Simulation summary

Crystal, Space group, Theory, Direction-averaged hole mass mh (harmonic mean) [m₀]
In2Si2O7, #227, rSCAN, 1.629